Li4ZnN2 in R-3m was studied in HSE, where its net magnetic moment equals 0.00 μB per atom.
Na2LiVH6 in P21/c was studied in r²SCAN, where its largest atomic moment equals 1.28 μB, its magnetisation equals 0.00 T and its lead of parallel spins over the best other order equals -2 meV per magnetic atom.